Computed values

A neutral Ge-on-Si antisite (next to 1 C) in Si3CGe2 (space group P3m1) (24-atom cell) was studied in GGA-PBEsol, where its DOS near EF (about ±0.4 eV) equals 0.141 states/eV per atom.
Zr incorporated on the Hf sublattice (Zr_Hf) in HfNbC2 (space group No. 123) (1 in 8) was studied in GGA-PBE, where its DOS near EF (about ±0.4 eV) equals 0.279 states/eV per atom.
P substituting for Sn in hexagonal diamond Sn (space group P63/mmc) (1 in 36) was studied in GGA-PBEsol, where its DOS near EF (about ±0.4 eV) equals 0.221 states/eV per atom.
Within GGA-PBE, a neutral Ga monovacancy (V_Ga) in Mo2GaC MAX phase (32-atom cell) is found to have a DOS near EF (about ±0.4 eV) of 0.581 states/eV per atom.
Within GGA-PBE, a neutral Rh monovacancy (V_Rh) (next to 2 As, 4 Ga and 8 Rh) in Rh5Ga2As (space group No. 55) (32-atom cell) is found to have a DOS near EF (about ±0.4 eV) of 0.529 states/eV per atom.
A sheet of RuOCl2 (under -1% of biaxial strain in its plane) was studied in GGA-PBE, where its DOS near EF (about ±0.4 eV) equals 0.257 states/eV per atom.
S incorporated on the P sublattice (S_P) in Al2NP (space group No. 21) (under +0.8% of biaxial strain in the (110) plane (on the ordered crystal's own axes), 1 in 8) was studied in GGA-PBE, where its DOS near EF (about ±0.4 eV) equals 0.061 states/eV per atom.
Within rSCAN, Pb incorporated on the Cd sublattice (Pb_Cd) (next to 8 Cd and 2 Sb) in Cd6SnSb (space group No. 123) (16.7% Pb) is found to have a DOS near EF (about ±0.4 eV) of 0.421 states/eV per atom.
Within GGA-PBE, B substituting for Ge (next to 4 Ge) in SnGe3 (space group Pmn21) (16.7% B) is found to have a DOS near EF (about ±0.4 eV) of 0.226 states/eV per atom.
Within GGA-PBE, a Nb substitutional (Nb_W) in α-wolfram (6.25% Nb) (remark: doubtful: the k-mesh, or the interpolation on it, may be too coarse) is found to have a DOS near EF (about ±0.4 eV) of 0.445 states/eV per atom.
Within GGA-PBE, Zr incorporated on the Nb sublattice (Zr_Nb) (site 1 of 2) in HfNbAlC (space group No. 187) (8.33% Zr) is found to have a DOS near EF (about ±0.4 eV) of 0.324 states/eV per atom.
Within LDA, a hexagonal ferrous telluride(11-20) slab (space group No. 194) (6.0 Å film) is found to have a DOS near EF (about ±0.4 eV) of 1.214 states/eV per atom, an electron spin polarization in an energy window around EF of -45.71 % and a largest single-site spin moment (m_max) of 1.621 μB.
Within TPSS, a neutral Si antisite on the Cr site (Si_Cr) in A15 trichromium silicide (32-atom cell) is found to have a DOS near EF (about ±0.4 eV) of 0.686 states/eV per atom.
A neutral W monovacancy (V_W) in TaWS3Te (space group No. 156) (24-atom cell) was studied in r2SCAN+rVV10 (remark: doubtful), where its DOS near EF (about ±0.4 eV) equals 0.533 states/eV per atom.
Hf2ZrTi2N5 (space group No. 44) was studied in GGA-PBEsol, where its DOS near EF (about ±0.4 eV) equals 0.364 states/eV per atom.
Y incorporated on the Eu sublattice (Y_Eu) in europous fluoride (space group No. 225) (25% Y) was studied in LAK, where its DOS near EF (about ±0.4 eV) equals 0.122 states/eV per atom, its electron spin polarization in an energy window around EF equals 56.47 %, its net spin magnetisation per cell equals 21.96 μB and its largest single-site spin moment (m_max) equals 6.563 μB.